- Ga$_{2}$Mn$_{3}$N$_{2}$V$_{3}$ (P$\bar{4}$m2), neutral antisite Mn on the Ga sublattice (next to 4 Mn and 8 V), relative to the pure elements, supercell of 40 atoms: PET-OMat-S (machine-learned potential) formation energy E$_{f}$ 0.41 eV
- Mo$_{2}$SeTe$_{3}$ (P3m1), substitutional As impurity at the Te site (site 1 of 3), sublattice concentration 1/12: PET-MAD-S 1.6 (machine-learned potential) (remark: doubtful: it includes the strain energy of another functional's geometry) substitutional energy 0.29 eV
- HgSSeZn (R3m): PBEsol calculated E$_{g}$ 0.18 eV
- BaLi$_{2}$MgO$_{8}$P$_{2}$ (P$\bar{3}$), substitutional As impurity at the P site, sublattice concentration 1/6: PBEsol a-axis length 5.068 angstrom, c lattice constant 7.089 angstrom, mean distance between the dopant and its 4 nearest neighbours 1.708 angstrom, relative change in mean atomic volume 1.471 %